Computed values

Calculations on a Ti2VO6(110) slab (P42/mnm) with r2SCAN (remark: may be polar) yield a γ_surf of 0.74 J/m².
Calculations on a wolframite-type magnesium molybdate(110) slab with r2SCAN yield a γ_surf of 0.71 J/m².
With r2SCAN, we obtain for the (100) surface of Ca3Ir4Ge4 (I-43m) a γ_surf of 1.38 J/m².
Calculations on a Cu2Ga2Te3Se(001) slab (C2) with r²SCAN+rVV10 yield a γ_surf of 0.58 J/m².
With r2SCAN, we obtain for a Zr3Ti2Si3(11-20) slab (P63/mcm) a γ_surf of 2.36 J/m².
Calculations on a TiNb2O6(12-31) slab (P321) with r2SCAN yield a γ_surf of 1.15 J/m².
With r2SCAN, we obtain for a CuHg2InS4(210) slab (Pmn21) a γ_surf of 0.33 J/m².
With r2SCAN, we obtain for a Nb2B(103) slab (I4/mcm) a γ_surf of 2.94 J/m².
Calculations on a BaMg9Ag2(111) slab (I41/amd) with r2SCAN yield a γ_surf of 0.87 J/m².
Calculations on a Ta3B2(111) slab (P4/mbm) with PBEsol yield a γ_surf of 3.61 J/m².
Calculations on a KScS2(10-17) slab (R-3m) with r2SCAN yield a γ_surf of 0.48 J/m².
Calculations on an Y2Au2Zn15(11-20) slab (R-3m) with r2SCAN yield a γ_surf of 1.23 J/m².
Calculations on a Li2CuAl(111) slab (F-43m) with r2SCAN yield a γ_surf of 0.83 J/m².
With r2SCAN, we obtain for a Cu2Nb8O21(110) slab (C2/m) a γ_surf of 0.91 J/m².
With r2SCAN, we obtain for a Pd2HfGa(10-11) slab (P63/mmc) a γ_surf of 1.86 J/m².
Calculations on a HfTiInN(10-10) slab (P-3m1) with r²SCAN+rVV10 yield a γ_surf of 1.75 J/m².
With PBEsol, we obtain for an alpha-tungsten monoboride(105) slab a γ_surf of 3.15 J/m².
With r²SCAN+rVV10, we obtain for a LiMgPtSb(311) slab (F-43m) (remark: perhaps lowered by a distortion) a γ_surf of 0.69 J/m².
With r²SCAN+rVV10, we obtain for the (001) surface of Sc3GeSe2 (Immm) a γ_surf of 1.05 J/m².
With r²SCAN+rVV10, we obtain for the (10-1) surface of MoIn3Al8Sb12 (P1) a γ_surf of 0.74 J/m².
Calculations on a Sr7ZnAl12O24Se2(12-32) slab (R3m) with r2SCAN yield a γ_surf of 1.29 J/m².
Calculations on the (02-21) surface of CoZnSb2 (P-3m1) (no spin) with r2SCAN yield a γ_surf of 0.82 J/m².
Calculations on a cubic double perovskite lead scandium tantalum oxide(210) slab with r2SCAN yield a γ_surf of 0.99 J/m².
With r2SCAN, we obtain for a BaAu2(20-21) slab (P6/mmm) a γ_surf of 0.65 J/m².